First-principles data

formula	system	theory	remark	result
gaseous CH3CH2NHCH2CH2	-	ωB97M-V//ωB97X-D3(BJ)	not checked against measurements	adiabatic electron affinity 0.26 eV
gaseous AlHBr2	name: dibromohydridoaluminium	CCSD(T)//ωB97X-D3(BJ)	not checked against measurements	adiabatic electron affinity 1.11 eV; anion vertical detachment energy 2.18 eV
gaseous RuMeF	name: fluoro(methyl)ruthenium	CCSD(T)//ωB97X-D3(BJ)	not checked against measurements; a structure keeps a stray imaginary mode	adiabatic electron affinity 1.84 eV; anion vertical detachment energy 1.88 eV
gaseous ZnH(NEt2)	name: (diethylamido)hydridozinc	PBE0-D3(BJ)//ωB97X-D3(BJ)	not checked against measurements; the ion is at best metastable	adiabatic electron affinity -0.29 eV; anion vertical detachment energy 0.73 eV
gaseous SiMe2F	name: fluorodimethylsilicon	PBE0-D3(BJ)//ωB97X-D3(BJ)	this method's mean absolute error is over its lab check's limit	adiabatic electron affinity 1.01 eV
gaseous Zr(NMe2)2(OH)2	name: bis(dimethylamido)dihydroxozirconium	PBE0-D3(BJ)//ωB97X-D3(BJ)	not checked against measurements; the ion is at best metastable	adiabatic electron affinity -0.48 eV; anion vertical detachment energy 0.61 eV
gaseous Zr(MeCp)2Me(OMe)	name: methoxo(methyl)bis(methylcyclopentadienyl)zirconium	r2SCAN-D4//ωB97X-D3(BJ)	not checked against measurements; the ion is at best metastable	adiabatic electron affinity 0.05 eV; anion vertical detachment energy 0.40 eV
gaseous CH3CH2CH2CH2PO2OH	-	ωB97M-V//ωB97X-D3(BJ)	not checked against measurements	adiabatic electron affinity 4.01 eV
gaseous BCl2Br	name: bromodichloroborane	ωB97M-V//ωB97X-D3(BJ)	not checked against measurements	adiabatic electron affinity 0.54 eV; anion vertical detachment energy 1.70 eV
gaseous SiF	name: fluorosilylidyne radical	r2SCAN-D4//ωB97X-D3(BJ)	this method's mean absolute error is over its lab check's limit	adiabatic electron affinity 1.03 eV
gaseous Mo(CO)	name: carbonylmolybdenum	CCSD(T)//ωB97X-D3(BJ)	not checked against measurements; a ground state's spin is unsure	adiabatic electron affinity 1.03 eV; anion vertical detachment energy 1.03 eV
gaseous Hf(CF3)(OMe)3	name: trimethoxo(trifluoromethyl)hafnium	ωB97M-V//ωB97X-D3(BJ)	not checked against measurements; the ion is at best metastable; a dipole-bound anion wouldn't show in this basis	adiabatic electron affinity -0.01 eV
gaseous Co(NO)	name: nitrosylcobalt	PBE0-D3(BJ)//ωB97X-D3(BJ)	not checked against measurements; a ground state's spin is unsure; lacks the spin-orbit correction	adiabatic electron affinity 1.35 eV
gaseous VCl2(SH)	name: dichloro(sulfanyl)vanadium	ωB97M-V//ωB97X-D3(BJ)	not checked against measurements	adiabatic electron affinity 2.81 eV
gaseous Mg(CF3)	name: (trifluoromethyl)magnesium	ωB97M-V//ωB97X-D3(BJ)	not checked against measurements	adiabatic electron affinity 1.61 eV
gaseous Ni(CO)2(OH2)	name: aquadicarbonylnickel	CCSD(T)//ωB97X-D3(BJ)	not checked against measurements; spin-contaminated	adiabatic electron affinity (the anion is in loosely held pieces) 0.13 eV; anion vertical detachment energy (the anion is in loosely held pieces) 0.88 eV